DFT results

zirconium boride (space group P6/mmm, No. 191), Ru(Zr) defect, rich limits set by the pure elements or spontaneous vacancies, ignoring other compounds by RPBE on r2SCAN geometries (remark: not checked against measurements; may not be converged with the cell's size) -> solution energy (Zr-rich, Ru from bulk Ru) 4.28 eV, solution energy (B-rich, Ru from bulk Ru) 1.29 eV
bare W(110), reaction [S]* + Hf(NMe2)4 → NMe2* + [S]Hf(NMe2)3* (Hf(NMe2)4 = tetrakis(dimethylamido)hafnium) at a full inhibitor layer of benzenethiol (bound by PhSH → C6H5* + S* + ½ H2; 2.0 per nm²), 1.48 nm² cell by r2SCAN+rVV10 (remark: not checked against measurements; an unconfirmed saddle) -> transition-state energy (relative to the separated reactants) 0.67 eV, activation barrier (from the adsorbed state) 1.68 eV
the gas-phase reaction POCl3 + HF → POFCl2 + HCl by PBE0-D3(BJ) -> magnitude of the transition state's imaginary frequency 468 cm-1, F-H distance in the transition state (breaking bond) 1.072 Å, P-Cl distance in the transition state (breaking bond) 2.443 Å, Cl-H distance in the transition state (forming bond) 1.606 Å, P-F distance in the transition state (forming bond) 1.953 Å
(W_MoV_S) pair in suspended monolayer 2H-MoS2 by hybrid DFT (HSE06) (remark: such sites, shapes and spins missed their lab check) -> net spin moment (charge +1) 1 μB, distance from the W atom to its nearest neighbour, S (charge +1) 2.36 Å, Bader charge of the W atom (charge +1) 1.34 e, net spin moment (charge 0) 0.0 μB, distance from the W atom to its nearest neighbour, S (charge 0) 2.37 Å, Bader charge of the W atom (charge 0) 1.30 e
third transition state for cleavage of the Si–Ge bond in the SiGe cluster model Si(GeH3)2(OH)-GeH3 by HF2⁻ in aqueous solution, 3 further explicit waters, etchant at 1 mol/L, associative path; at this point: H transfer by B3LYP-D4/C-PCM -> Si-Ge distance (bond to the leaving group) 4.495 Å, magnitude of the imaginary frequency 679 cm-1
Ta5Ge3 (space group I4/mcm), r2SCAN structure by r2SCAN + Boltzmann transport with a constant mean free path (remark: this method missed its lab check; the mean Hall coefficient's sign depends on the scattering that is assumed) -> ordinary weak-field Hall coefficient at 295 K (negative if electron-like) (field along a) 1.84 ×10⁻¹⁰ m³/C, ordinary weak-field Hall coefficient at 295 K (negative if electron-like) (field along c) 23.3 ×10⁻¹⁰ m³/C, ordinary weak-field Hall coefficient at 295 K (negative if electron-like) (averaged over directions) 9.00 ×10⁻¹⁰ m³/C
hydroxylated wurtzite ZnO(0001), with 5.6 bridging OH per nm², reaction O-InMe2* + H2O → O-InMe(OH)* + CH4 (co-reactant's ligand exchange; following O-H* + InMe3 → O-InMe2* + CH4; the grafted In is bonded to one O and one OH of the surface), 1.08 nm² cell by transition-state theory on rev-vdW-DF2//r2SCAN+rVV10 (remark: r2SCAN+rVV10 missed its lab check on barriers; the polar slab has an unscreened field) -> log10 of the rate of crossing the barrier in s⁻¹ (from the gas at 1 Torr, per free site, 200 °C) 1.8, log10 of the rate of crossing the barrier in s⁻¹ (from the gas at 1 Torr, per free site, 300 °C) 1.7, log10 of the rate of crossing the barrier in s⁻¹ (from the gas at 1 Torr, per free site, 400 °C) 1.6, log10 of the rate constant of crossing the barrier in s⁻¹ (from the adsorbed state, 100 °C) -0.1, log10 of the rate constant of crossing the barrier in s⁻¹ (from the adsorbed state, 200 °C) 2.5, log10 of the rate constant of crossing the barrier in s⁻¹ (from the adsorbed state, 300 °C) 4.2
monoclinic hafnium dioxide, Sr(Hf)-H(i) pair, charge -1, C1 symmetry by RPBE at r2SCAN's lattice -> bond length H-O (at the defect) 0.976 Å, distance H···O (to the nearest acceptor that the defect's H faces) 1.942 Å
HfF4 (100), ligand transfer F* + BCl3 → Cl* + BFCl2, which hands Cl to a top Hf atom (originally bonded to 6 F), 1.52 nm² cell by r2SCAN+rVV10 -> length of the new Cl-Hf bond in the product 2.30 Å
adlayer of CH on the Si termination of C54-structured TiSi2(111), 1.36 nm² cell by rev-vdW-DF2 (remark: not checked against measurements; lies above a mixture of thinner and denser layers in rev-vdW-DF2) -> mean formation energy per adsorbate (6.6 per nm², against CH4(g) and H2(g)) 1.25 eV
am-In2O3, O atom (bonded to 3 In; to 4 In without the defect; 3.07 Å from the defect) at an O vacancy holding one H (charge -1; as H on metal; the missing O was bonded to 3 In; nearest metals In at 2.1 Å, In at 2.4 Å, In at 2.5 Å, In at 3.2 Å and In at 3.6 Å) by DFT (r2SCAN) (remark: not checked against measurements; a learned potential made the glass; it may ionize in a larger cell; metals trap two of the electrons, and in HSE06 such forms are almost never as stable as charge +1; includes a lasting rearrangement of the glass; without the cell's charged background, about 0.2 eV higher per unit of positive charge; with the core hole its sign may differ) -> initial-state O 1s binding-energy shift (relative to its element's mean in the defect-free film) -0.50 eV, initial-state O 1s binding-energy shift (relative to the same atom without the defect) -0.58 eV
Hf2Co (space group Fd-3m, No. 227), r2SCAN structure by r2SCAN + spin-orbit coupling -> ballistic conductance per area (across the (001) plane) 0.263 ×10¹⁵ S/m², ballistic conductance per area (across the (110) plane) 0.286 ×10¹⁵ S/m², ballistic conductance per area (across the (111) plane) 0.299 ×10¹⁵ S/m²
short-circuited CoSi2(111)/ZrO2(111)/CoSi2(111) capacitor with a ferroelectric Pca2_1 film and Si-terminated electrodes, 6 cation planes thick, fluorite-type CoSi2 strained to fit the film, abrupt single-domain model, polarization counted from cubic fluorite by PBEsol on r2SCAN+rVV10 geometries (remark: the same calculation in HSE06 missed its lab check) -> electron barrier (interface that the polarization points away from) 1.12 eV, electron barrier (interface that the polarization points toward) 1.22 eV, hole barrier (interface that the polarization points away from) 2.73 eV, hole barrier (interface that the polarization points toward) 2.63 eV
hydroxylated rutile SnO2(110), with 4.7 terminal OH and 4.7 bridging OH per nm², after adsorbing 0.8 HCl per nm², reaction HCl(g) → HCl(surface, split or whole), 1.29 nm² cell by rev-vdW-DF2//r2SCAN+rVV10 (remark: not checked against measurements; sensitive to the slab's thickness) -> mean reaction energy (from zero up to this coverage) -0.95 eV
(111) intrinsic stacking fault in a random fcc Cu0.917Ti0.083 alloy, without segregation by RPBE on r2SCAN geometries (remark: the same calculation in r2SCAN missed its lab check; a lower, probably false magnetic state was set aside) -> fault energy 29.9 mJ/m²
4H-carborundum, Ni(Si) defect, on the 2b site with 4 C neighbours at a mean 1.89 Å by r2SCAN with HSE06 band edges (remark: such peaks were too low in GaN; this method missed its lab check on levels) -> emission peak if radiative (electron capture at charge 0) 1.61 eV
HfO2 + 6.25 at.% Si (cation basis), orthorhombic Pbca, antipolar, clamped to the polar phase's (111) plane at -3% biaxial strain, in its own lowest orientation, one quasi-random Hf30Si2O64 cell by DFT (r2SCAN) (remark: not checked against measurements; the monoclinic phase is strongly distorted) -> energy relative to the monoclinic film 69.0 meV per formula unit
elementary step Ru(PF2)2* + * → Ru(PF2)* + PF2* on Ru(0001) by rev-vdW-DF2 (remark: the saddle has no imaginary mode on a rigid slab) -> Ru-P distance in the transition state (breaking bond) 3.43 Å, net Bader charge on the adsorbate in the transition state -0.23 e, zero-point correction to the forward barrier 0.00 eV
monoclinic (P21/c) HfO2 with Ba on 3.12% of the cation sites and compensating vacancies on 1.56% of the O sites, clamped to the polar phase's (111) plane at +3% biaxial strain, in its own lowest orientation, one quasi-random Hf31BaO63 cell by DFT (LDA) (remark: not checked against measurements) -> shortest edge of the pseudocubic cell 4.923 Å, middle edge of the pseudocubic cell 5.095 Å, longest edge of the pseudocubic cell 5.291 Å
InP (space group F-43m), in biaxial tension in (110), equal strains in the plane, free along its normal by DFT (r2SCAN) -> volume change (at 0.8% biaxial strain) 1.1 %, volume change (at 2% biaxial strain) 2.7 %, volume change (at 4% biaxial strain) 5.6 %, volume change (at 6% biaxial strain) 8.8 %, volume change (at 8% biaxial strain) 12.2 %, volume change (at 10% biaxial strain) 15.7 %
amorphous oxide with a metal composition of In:Ga:Zn = 2:1:1, O atom (neighbours Ga at 1.82 Å (which has 4 O), In at 2.19 Å (6 O), In at 2.34 Å (6 O), In at 2.35 Å (5 O)), defect-free, quenched sample 4, 1 eV broadening, energy scale calibrated to ZnO's measured peak by r2SCAN with a full core hole (remark: such values missed their lab check; a learned potential made the glass) -> onset of the O K-edge absorption (where the cross-section reaches 0.25 Mb) 532.08 eV, centroid of the O K-edge absorption (over 528 to 548 eV) 538.55 eV, peak energy of the O K-edge absorption (1st of 2 peaks) 535.4 eV, peak energy of the O K-edge absorption (2nd of 2 peaks) 540.8 eV
SiMe3(NHSiMe3) adsorbed on bare cubic TaN(100), distorted, coverage 0.65 per nm², intact by r2SCAN+rVV10 (remark: this method missed its lab check; the thin slab distorts; the surface is metastable, as it has a lower form; at best metastable, as a reacted form is lower in r2SCAN+rVV10) -> adsorption energy (negative if bound) -1.21 eV
interstitial H in amorphous In-Ga-Zn oxide (In:Ga:Zn = 3:1:1), 32 sampled sites that can trap electrons, Fermi level at the conduction band minimum by DFT (r2SCAN) (remark: a learned potential made the glass) -> share of sites whose stable charge is +1 100 %
am-InGaZnO4, Zn atom (neighbours O at 1.88, 1.92, 2.06 and 2.08 Å; nearest metal Zn at 3.03 Å; 2.51 Å from the defect) at interstitial H (charge +1; as a hydroxyl; nearest metals Zn at 2.5 Å, Ga at 2.5 Å, In at 2.6 Å, In at 3.4 Å and In at 3.4 Å) by DFT (r2SCAN) (remark: such values missed their lab check; a learned potential made the glass) -> quadrupole coupling C_Q of ⁶⁷Zn -29.5 MHz, field-gradient asymmetry η 0.56
elemental silicon, Ga(Si)-C(i) pair, charge -1, Cs symmetry, local vibrational mode: the highest of 3 by RPBE at r2SCAN's lattice -> harmonic wavenumber (64-site cell, one k-point) 1064 cm-1
aqueous cleavage of the Si-O bond of Si(OH)2(O⁻)-OSiH3 (a cluster model of SiO2 in an alkali) by HF2⁻, 3 further explicit waters, etchant at 1 mol/L, associative path by PBE0-D3(BJ)/SMD//B3LYP-D4 (remark: this method missed its lab check; the change with temperature is unreliable; continuum solvation is poor at so high a charge) -> log10 of the Eyring rate per bond in s⁻¹ (80 °C, 1 mol/L of etchant) 3.3
TiO2 (anatase, 12 f.u.) with 2 of the Ti sites occupied by Nd and 1 of the O sites vacant, lowest arrangement found, stress-free, space group P1, the ideal anatase cell's axes a ≤ b by r2SCAN+rVV10 (remark: not checked against measurements; the anatase cell is partly reconstructed) -> lattice constant a 3.534 Å, lattice constant b 3.648 Å, lattice constant c 11.217 Å, volume per formula unit 35.86 Å³, largest deviation of a cell angle from 90° 4.9 degrees
Ge dangling bond (backed by two Ge and one O) with P in place of the Ge near the interface of HfO2 on Ge(001), 0.3 Å into the Ge from interface 2, the lower (001) face of Ge against HfO2 by hybrid DFT (HSE06) (remark: one site in one model; one charge is only metastable; this method missed its lab check) -> transition level above valence band of Ge (0/-1) 1.06 eV
W_3 cluster on α-cristobalite SiO2(101) (4.9 NH2/nm²), lowest form found, unreacted with the surface by DFT-PBEsol (remark: the same calculation in r2SCAN+rVV10 missed its lab check; rests on an intact structure that is metastable against reacting with the surface; the surface is metastable, as it has a lower form) -> energy per atom relative to the bulk metal 4.60 eV, binding energy per atom against free atoms (positive if bound) 4.55 eV
H2_ad → 2 H_ad on Mo(110) with a preadsorbed F layer of 10.7 atoms nm⁻², 1.12 nm² cell by RPBE//rev-vdW-DF2 (remark: an adsorbed state may be short-lived; the layer has a lower arrangement that the search missed) -> activation barrier from the adsorbed reactant 0.37 eV
amorphous oxide with a metal composition of In:Ga:Zn = 1:1:4, hydroxyl's O at interstitial H (charge +1) by LAK ΔSCF on r2SCAN geometries (remark: a learned potential made the glass; some sites include a lasting rearrangement of the glass) -> scatter (1σ) of the core-level O 1s binding-energy shift (over 15 sites) 0.49 eV
magnesia, Sn(Mg) defect, charge +2, atom: Mg with 6 O at 2.04 to 2.16 Å, 3.1 Å from the defect by r2SCAN ΔSCF (remark: such values missed their lab check, which had only other elements; the frozen core may make Mg's shifts 10 to 20% too large) -> core-level Mg 2p binding-energy shift (relative to the perfect crystal) 0.88 eV, initial-state part of the Mg 2p shift (relative to the perfect crystal) 0.89 eV, final-state (screening) part of the Mg 2p shift (relative to the perfect crystal) -0.01 eV